Simulation summary

Calculations on Na2PtO2 [Immm] (+1.2% biaxial strain in the (001) plane) with PET-OMAD-S (machine-learned potential) (remark: without LO-TO splitting) yield a maximum zone-center phonon frequency (no LO-TO splitting) of 553 cm-1.